Compound & Symmetry & Case & Theory & Lowest zone-center optical phonon frequency (negative if imaginary) [cm^-1] \\
\hline
CoFeNi$_{2}$ & P4/mmm, No. 123 & (001) in-plane biaxial strain of +2%, no out-of-plane cell relaxation & PBEsol & 189.0 \\